We ran LDA on r2SCAN+rVV10 geometries on a free-standing (0001) film of 6 cation layers cut from hexagonal (P-3m1) La2O3 (indexed on a 3.9 × 3.9 × 6.1 Å cell, 2×2 cell, bare, doped with 1 Hf for La and 1 N for O per 53 Å² cell, dopants in the second cation layer) (remark: not checked against measurements) and found that its solution energy (taking up monoclinic HfO2 and NH3 and giving off hexagonal La2O3 and H2O) is 3.370 eV per Hf and its change on doping in the vacuum-level step (face near the dopants minus far face) is 0.14 eV. When interfacial Rh in the Cu(111)/N-TiN(111) coincidence interface (N-terminated TiN) (Γ = 1/0.66 atoms/nm², 4:3 interface supercell, twisted by 30°, TiN lattice strained -2.4% and -2.4%) is calculated with RPBE (remark: not checked against measurements; an idealized interface, with no sites tried inside the TiN), the segregation energy from a substitutional site in bulk Cu (negative if bound) (most stable site) is 0.00 eV. We ran LDA on r2SCAN+rVV10 geometries on a substrate-free ZrO2 film with a thickness of 12 cation layers, cut parallel to the (011) plane of the polar Pca21 crystal (bulk P ∥ c, clean slab) (remark: not checked against measurements; includes the effect of the field from its faces' net charge; it may have no barrier to the lower form; only metastable) and found that its excess energy per surface area (mean of both faces, relative to the crystal) is 2.042 J/m² and its energy relative to the bulk monoclinic (P21/c) phase is 441.9 meV per cation. We ran harmonic transition-state theory on rev-vdW-DF2 on SiH2Br2(ads) → SiHBr2(ads) + H(ads) on tetragonal MoSi2(110) (Mo/Si termination) (remark: this method missed its lab check on barriers; it probably has a faster way to split; no saddle was found on the path) and found that its log10 of the forward rate constant in s⁻¹ (200 °C) is 13.0, its log10 of the forward rate constant in s⁻¹ (300 °C) is 13.1, its log10 of the forward rate constant in s⁻¹ (400 °C) is 13.1, its log10 of the backward rate constant in s⁻¹ (300 °C, per site at unit coverages) is 12.2 and its log10 of the reaction probability per collision from the gas (300 °C) is 0.0. We ran optB88-vdW//rev-vdW-DF2 on the reaction WF6* + H* → WF5* + HF* on Si-terminated tetragonal WSi2(112) precovered with 7.2 H per nm² (1.24 nm² cell) (remark: the same calculation in rev-vdW-DF2 missed its lab check on clean surfaces' barriers; the layer rearranges into a higher form than its reference, and a lower one may exist; only an estimate, as no saddle converged) and found that its activation barrier from the separately adsorbed reactants is 2.52 eV. We ran ωB97X-D3(BJ) on gaseous Nb(NH2)3F2 and found that its dipole moment is 0.67 D. When one triplet O2 molecule in a-MgSiO3 (at one cell's bottleneck, in a ring of 3 Mg, 2 Si and 5 O atoms, centred 1.54 Å from the nearest atom of the undisturbed glass, closest contact O to Mg 1.97 Å) is calculated with rev-vdW-DF2 on r2SCAN+rVV10 geometries (remark: not checked against measurements; a learned potential made the glass; bonds of the glass change; the search can miss sites where the gas takes an electron or reacts; the gas is partly an ion, which semilocal DFT favours; a lower path may be missing), the barrier to permeation (highest point of the easiest path through the glass, relative to the free gas) is 3.16 eV and the barrier to diffusion (highest point of the easiest path through the glass, relative to the lowest site) is 2.92 eV. When an O atom (bonded to 3 In; 2.93 Å from the defect) at an O vacancy (charge +2; the missing O was bonded to 3 In; nearest metals In at 2.4 Å, In at 2.6 Å, In at 2.8 Å, In at 2.8 Å and Ga at 2.9 Å) in amorphous In-Ga mixed oxide with a molar In-to-Ga ratio of 3:1 is calculated with HSE06 on r2SCAN geometries (remark: such values missed their lab check; a learned potential made the glass), the quadrupole coupling C_Q of ¹⁷O is 5.46 MHz.